Computed values

We ran HSE06 on Tl2BaS2 (R-3m) and found that its theoretical electronic band gap is 2.27 eV.
We ran r²SCAN on Ag3Sn (Pm-3m) and found that its theoretical electronic band gap is 0.00 eV. Measurements on Ag3Sn (Pmmn) find a band gap of 0 eV (a metal, no gap).
We ran DD-r2SCANH with spin-orbit coupling on Na5YO4 (Immm, no. 71) and found that its theoretical electronic band gap is 5.14 eV.
When SrAu2Bi2 (P2_1/m, no. 11) is calculated with PBE, the theoretical electronic band gap is 0.00 eV.
When RbAs4O6Br (R3m, no. 160) is calculated with HSE06, the theoretical electronic band gap is 4.33 eV.
We ran r²SCAN on KBa2NH2 (R-3m, no. 166) and found that its theoretical electronic band gap is 2.03 eV.
When Zn3AlAsTe3 (R3m, no. 160) is calculated with HSE06, the theoretical electronic band gap is 2.18 eV.
When LaPd2Al2 (P4/nmm, no. 129) is calculated with r²SCAN, the theoretical electronic band gap is 0.00 eV.
When MgMnI6 (R3) is calculated with HSE06, the theoretical electronic band gap is 0.41 eV.
When IrSbTe (P2_13, no. 198) is calculated with HSE06, the theoretical electronic band gap is 1.23 eV.
We ran DD-r2SCANH with spin-orbit coupling on ordered Mg0.5Cd0.5SnO3 (R3, no. 146) and found that its theoretical electronic band gap is 4.32 eV.
When Sc2TcZn3 (R-3m, no. 166) is calculated with r²SCAN, the theoretical electronic band gap is 0.00 eV.